1. Cd8 Gd1 Hg22 Li1 S32 (No. 111): r²SCAN+rVV10 formation energy -0.44 eV/atom
2. Er3Au3Sb4 (I-43d): r2SCAN formation energy -0.90 eV/atom
3. CdZnSb2 (P212121): r²SCAN+rVV10 formation energy -0.05 eV/atom
4. Li$_{4}$AuTa$_{7}$O$_{22}$ (lithium gold tantalum oxide) (No. 148): r²SCANh formation energy -2.63 eV/atom
5. Cu$_{8}$RuV$_{7}$O$_{32}$ (copper ruthenium vanadium oxide) (No. 35): r²SCAN+U+rVV10 formation energy -1.42 eV/atom
6. VP2O7 (P21): r²SCAN+U formation energy -2.46 eV/atom
7. CsBa2W2ReO12 (P-1): r2SCAN formation energy -2.59 eV/atom
8. As1 Nb7 Ni1 O32 V7 (No. 1): r²SCAN+U formation energy -2.62 eV/atom
9. RaSc$_{2}$Os intermetallic (No. 129): r2SCAN formation energy -0.30 eV/atom
10. Ta$_{24}$Os$_{5}$Ir$_{3}$ intermetallic (No. 204): r2SCAN formation energy -0.44 eV/atom
11. Ca7 Cr1 Ga16 S16 Se16 (No. 3): r²SCANh formation energy -1.19 eV/atom
12. BaGd7Sc8O15F (Cm): r2SCAN formation energy -3.05 eV/atom